polar orthorhombic Hf0.5Zr0.5O2 (space group 29) with cation-site Ga at 6.25% and compensating O vacancies on 1.56% of the O sublattice, (111)-oriented film at 0% biaxial strain, single Hf15Zr15Ga2O63 special quasirandom structure by HSE06 on r2SCAN+rVV10 geometries (remark: not checked against measurements) -> calculated energy gap (counting any defect levels) 5.1 eV
yttrium-doped wurtzite Al0.83Sc0.17N (2.08% of cation sites), zero pressure, single Al39Sc8YN48 SQS realization, lowest switching path found with all atoms free to move independently, 48 f.u. by HSE06 on r2SCAN+rVV10 geometries -> calculated energy gap (at the transition state) 4.5 eV
P42/nmc tetragonal HfO2, B on 12.5% of cation sites, compensating O vacancies on 3.12% of O sites, fully relaxed, single Hf28B4O62 SQS by DFT (LDA) (remark: not checked against measurements; the tetragonal cell is distorted, and is tetragonal only on average) -> calculated energy gap (counting any defect levels) 3.4 eV
polar orthorhombic (Pca2_1) ZrO2, Y on 3.12% of cation sites, Sc on 3.12% of cation sites, compensating O vacancies on 1.56% of O sites, fully relaxed, single Zr30YScO63 SQS by HSE06 on r2SCAN+rVV10 geometries (remark: not checked against measurements) -> calculated energy gap (counting any defect levels) 4.9 eV